Simulation summary

At the r2SCAN with HSE06 band edges level, Pt on Si's site in 3C-SiC (F-43m) shows a zero-phonon line for electron capture in charge state +2 of 1.32 eV, a Franck-Condon shift d$_{FC}$ for capture of an electron by a center of charge +2 of 0.30 eV, a ⟨ħω⟩ (e⁻ capture, initial q = +2) of 85 meV, a lower-bound Huang-Rhys factor for capture of an electron by the defect with charge +2 of 3.5, a classical nonradiative multiphonon (NMP) barrier for electron capture in charge state +2 of 0.89 eV and a full width at half maximum of the emission band at room temperature for electron capture at charge +2 of 0.39 eV.
According to HSE06, Zn in an interstitial position (Zn$_{i}$) in orthorhombic ordered Hf$_{0.5}$Zr$_{0.5}$O$_2$ (Cmmm, no. 65) (remark: a lower state may be missing; a less sure level; a charge may not be stable; this method missed its lab check on levels) has a ZPL for capture of a valence-band hole (initial charge state +1) of 5.09 eV, a lattice relaxation energy for hole capture by the +1 charge state of 0.96 eV, a mean phonon energy of the q → q + 1 hole-capture transition with q = +1 of 76 meV, a lower bound on the electron–phonon coupling strength (Huang–Rhys S) for hole capture at defect charge +1 of 12.6, a ΔE$_b$ (classical, nonradiative hole capture, q = +1) of 4.46 eV and a PL peak position for radiative hole capture by the +1 charge state of 4.13 eV.
At the HSE06 level, a Cu substitutional (Cu$_{C}$) in diamond (carbon) (remark: this method missed its lab check on levels) shows a ZPL for capture of a valence-band hole (initial charge state -1) of 2.74 eV, a lattice relaxation energy for hole capture by the -1 charge state of 0.18 eV, a mean phonon energy of the q → q + 1 hole-capture transition with q = -1 of 101 meV, a lower bound on the electron–phonon coupling strength (Huang–Rhys S) for hole capture at defect charge -1 of 1.8, a ΔE$_b$ (classical, nonradiative hole capture, q = -1) of 9.09 eV and a PL peak position for radiative hole capture by the -1 charge state of 2.56 eV.